- TlPbCo₂GeO₄(PO₄) in P2₁: r2SCAN+U formation energy -1.75 eV/atom
- Cs₂Mg₂(SO₄)₃ in P2₁3: HSE06 electronic permittivity 2.47, lowest optical vibration at Γ 52 cm⁻¹, highest vibration at Γ, with the longitudinal shift 1256 cm⁻¹